{"compound": "UPtAs₂", "space_group": "P4/nmm", "method": "DFT (r2SCAN)", "remark": "doubtful", "volume [Å³/atom]": 19.3}
{"compound": "CsKPdSi₂", "space_group": "P3m1", "system": "keeping the CsRbPdSi₂ lattice", "method": "hybrid DFT (HSE06)", "calculated smallest direct gap [eV]": 1.005}
{"compound": "CuCrO2", "space_group": "P63/mmc", "system": "spins parallel", "method": "HSE06+BSE", "binding energy of the lowest direct exciton [eV]": 1.103}
{"compound": "CsRb₃Pb₂Sn₂", "space_group": "Pm", "method": "DFT (LDA)", "formation energy [eV/atom]": -0.22}
{"compound": "Sc₂RuCu", "space_group": "Fm-3m", "method": "DFT (LDA)", "density of states within about 0.2 eV of the Fermi level [states/eV per atom]": 0.566, "mean Fermi velocity [10⁵ m/s]": 5.282}
{"compound": "MoCrIr₆", "space_group": "P4/mmm", "system": "under uniaxial strain of -3% in the [100] direction", "method": "DFT-PBEsol", "density of states within about 0.2 eV of the Fermi level [states/eV per atom]": 0.652, "spin polarisation near the Fermi level [%]": 39.48, "largest spin moment on one atom [μB]": 1.893, "energy relative to the unstrained cell [meV/atom]": 26.45, "uniaxial stress, positive in tension [GPa]": -20.98}
{"compound": "Al₅PtCo₂", "space_group": "I4/mmm", "method": "PET-OMat-S (machine-learned potential)", "formation energy [eV/atom]": -0.55}
{"compound": "Ag₂ZnS₂", "space_group": "P2₁/c", "method": "PET-OMAD-S (machine-learned potential)", "bulk modulus [GPa]": 76}
{"compound": "Cu3ZnAl2", "space_group": "P4/mmm", "method": "DFT-PBEsol", "formation energy [eV/atom]": -0.17}
{"compound": "AlIn₃S₄", "space_group": "Cc", "method": "DFT (r2SCAN)", "calculated band gap [eV]": 1.69}
{"compound": "In₄AlP₃As₂", "space_group": "I-4m2", "system": "keeping the In₄AlP₃Sb₂ lattice", "method": "DFT (r2SCAN)", "bulk modulus [GPa]": 42}
{"compound": "Mg2Cd2SSe3", "space_group": "P3m1", "method": "PBEsol+D3(BJ)", "electron effective mass [m_e]": 0.13}
{"compound": "Co₄Al₃Ge", "space_group": "Pmmm", "system": "under uniaxial strain of -2% in the [001] direction", "method": "DFT-PBEsol", "density of states within about 0.2 eV of the Fermi level [states/eV per atom]": 0.595, "largest spin moment on one atom [μB]": 0.000, "energy relative to the unstrained cell [meV/atom]": 2.294, "uniaxial stress, positive in tension [GPa]": -0.519}
{"compound": "CBrN", "space_group": "Imm2", "method": "EV93", "hole mass (harmonic mean over directions) [m_e]": 1.764}
{"compound": "Ag₂HgSiOTe₃", "space_group": "Cm", "method": "DFT-PBEsol", "formation energy [eV/atom]": -0.31}
{"compound": "Cs₃H₂F", "space_group": "Cmcm", "method": "M06-SX", "remark": "doubtful: it includes the strain energy of another functional's geometry", "energy relative to the I4/mmm order [meV/atom]": -2.963}
{"compound": "TiZrPtS6", "space_group": "P3m1", "method": "HSE06+D3(BJ)", "calculated band gap [eV]": 0.91}
{"compound": "A15 Nb₃Ge", "method": "DFT (r2SCAN)", "formation energy [eV/atom]": -0.33}
{"compound": "MgPb2Zn3Te6", "space_group": "P3m1", "method": "DFT (r2SCAN)", "calculated band gap [eV]": 1.03}
{"compound": "Ge₂SeTe", "system": "sheet", "method": "hybrid DFT (HSE06)", "remark": "doubtful", "electron affinity [eV]": 3.37}
{"compound": "AgH₄WNTe₄", "space_group": "I-4", "method": "DD-RSH-CAM", "calculated band gap [eV]": 1.08}
{"compound": "Ta₃Co₄Ge₄", "space_group": "Immm", "method": "rSCAN", "calculated band gap [eV]": 0.00}
{"compound": "NbCrPt6", "space_group": "P4/mmm", "method": "DFT-PBEsol", "density of states within about 0.2 eV of the Fermi level [states/eV per atom]": 0.796, "spin polarisation near the Fermi level [%]": 63.47, "largest spin moment on one atom [μB]": 2.951}
{"compound": "Mg4ScAlO7", "space_group": "P63/mmc", "method": "DFT (LDA)", "calculated smallest direct gap [eV]": 3.347}
{"compound": "Y₄Zn₃Ga", "space_group": "R-3m", "method": "DFT-PBEsol", "volume [Å³/atom]": 21.9}
{"compound": "Na₂AgTlF₆", "space_group": "R3", "system": "(11-20) biaxial strain, ε = -2%", "method": "hybrid DFT (HSE06)", "volume [Å³/atom]": 15.2}
{"compound": "Hf₂Ni₃Si₄", "space_group": "P-3m1", "method": "DFT (r2SCAN)", "formation energy [eV/atom]": -0.42}
{"compound": "YPt2Zn3", "space_group": "P6/mmm", "method": "DFT (r2SCAN)", "volume [Å³/atom]": 17.1}
{"compound": "HfTi₃Si₂C₆", "space_group": "P3m1", "system": "under uniaxial strain of +2.4% in the [11-20] direction", "method": "DFT-PBEsol", "calculated smallest direct gap [eV]": 0.797}
{"compound": "Hg₂BeTe₃", "space_group": "I4/mmm", "method": "MACE-MPA-0 (machine-learned potential)", "lowest optical phonon at the zone centre (negative if imaginary) [cm⁻¹]": -313.7}
{"compound": "Zr₃Ru₃Si₂Ge", "space_group": "P-62m", "system": "P-62m-type order, 42% pairs of dissimilar atoms", "method": "DFT (r2SCAN)", "volume [Å³/atom]": 16.1}
{"compound": "InB3N2P2", "space_group": "Pmm2", "system": "+1.5% biaxial strain in the (010) plane", "method": "rev-vdW-DF2", "reflectance at 589 nm [%]": 35.15, "refractive index at 589 nm": 3.057, "extinction coefficient at 589 nm": 1.548, "refractive index at 193 nm": 3.397, "extinction coefficient at 193 nm": 1.325}